Calculated properties

At the r²SCAN level, KTlBr2 in No. 123 shows a shear modulus (VRH average) of 7.52 GPa, a Young's modulus (Voigt–Reuss–Hill average) of 19.80 GPa, a highest Γ-point phonon frequency of the simulation cell of 116.9 1/cm, an energy of mixing ΔE_mix (reference states: KBr and TlBr, both in space group Fm-3m) of -3.079 meV/atom, a VRH Poisson's ratio of 0.316 and a speed of sound (longitudinal, polycrystalline) of 2.476 km/s. According to GGA-PBEsol, Cu2GaAlTe2Se2 in No. 5 has a directionally averaged hole effective mass (harmonic mean) of 0.169 m_0, a shear modulus (VRH average) of 27.53 GPa, a Young's modulus (Voigt–Reuss–Hill average) of 72.10 GPa, a VRH Poisson's ratio of 0.309 and a speed of sound (longitudinal, polycrystalline) of 4.259 km/s. At the MACE-MPA-0 (machine-learned potential) level, CaSnWO6 in P312 shows a shear modulus (VRH average) of 47.83 GPa, a Young's modulus (Voigt–Reuss–Hill average) of 123.8 GPa, a single-crystal elastic constant C11 of 225.4 GPa, a single-crystal elastic constant C12 of 107.8 GPa, a single-crystal elastic constant C13 of 54.75 GPa and a single-crystal elastic constant C33 of 107.2 GPa. According to PBEsol+SOC, V4CN3 in No. 25 has an average DOS within approximately ±0.2 eV of the Fermi level of 0.592 states/eV per atom. According to HISS, Ge9C in No. 160 (in the Si9C lattice) has an average DOS within approximately ±0.2 eV of the Fermi level of 0.029 states/eV per atom. At the MS-B86bl level, Rb4SSe in P4/mmm shows an electron effective mass m* of 0.37 m_0. According to r2SCAN+D4, Ba3Ca3SeS5 in Cm has a one-third of the trace of the high-frequency dielectric tensor of 4.649 and a long-wavelength index of refraction (isotropic average) of 2.156. At the HSE level, PbZnSSe in No. 156 shows a calculated band gap of 2.02 eV.